Simulation summary

Compound	Method	Remark	Thermochemical threshold energy at 0 K [eV]
gas-phase dissociative ionization e⁻ + SiCl(OMe) → SiCl⁺ + OCH3 + 2 e⁻	ωB97M-V//ωB97X-D3(BJ)	not checked against measurements	11.95
the gas-phase ion-pair formation e⁻ + IrH(PF3) → IrH⁺ + PF3⁻ + e⁻	CCSD(T)//ωB97X-D3(BJ)	not checked against measurements; includes a large, rough spin-orbit shift	11.62
gas-phase electron-impact dissociative ionization ZrHF₂ + e⁻ → H⁺ + ZrF₂ + 2e⁻	r2SCAN-D4//ωB97X-D3(BJ)	not checked against measurements; a ground state's spin is unsure	16.72
gas-phase dissociative ionization e⁻ + InMe2(NHtBu) → InMe(NHtBu)⁺ + CH3 + 2 e⁻	ωB97M-V//ωB97X-D3(BJ)	not checked against measurements	8.61
gas-phase dissociative ionization e⁻ + AlMe2Et → AlMe2⁺ + C2H5 + 2 e⁻	PBE0-D3(BJ)//ωB97X-D3(BJ)	not checked against measurements	9.30
dissociative electron attachment to gas-phase YH₂ yielding H⁻ and YH	ωB97M-V//ωB97X-D3(BJ)	not checked against measurements	1.81
gas-phase dissociative ionization e⁻ + MoMe(CO)3 → Mo(CO)3⁺ + CH3 + 2 e⁻	PBE0-D3(BJ)//ωB97X-D3(BJ)	not checked against measurements	9.74
gas-phase dissociative ionization e⁻ + RhMe(CO)3 → RhMe(CO)2 + CO⁺ + 2 e⁻	PBE0-D3(BJ)//ωB97X-D3(BJ)	not checked against measurements	15.53
gas-phase dissociative ionization e⁻ + BiPh3 → BiPh2⁺ + Ph + 2 e⁻	r2SCAN-D4//ωB97X-D3(BJ)	not checked against measurements	9.09
gas-phase ion-pair formation e⁻ + Zn(OSiMe3) → Zn⁺ + OSiMe3⁻ + e⁻	r2SCAN-D4//ωB97X-D3(BJ)	not checked against measurements	8.71
gas-phase dissociative electron attachment e⁻ + Mo(NtBu)2Cl2 → Mo(NtBu)2Cl⁻ + Cl	PBE0-D3(BJ)//ωB97X-D3(BJ)	not checked against measurements	2.72
the gas-phase dissociative ionization e⁻ + Ir(CO)(PF3) → Ir(CO) + PF3⁺ + 2 e⁻	ωB97M-V//ωB97X-D3(BJ)	not checked against measurements	13.23